tetragonal Cu2ZnO4 (space group I41/amd, tetragonal) / SevenNet-0 (machine-learned potential) / volume: 11.7 Å³ per atom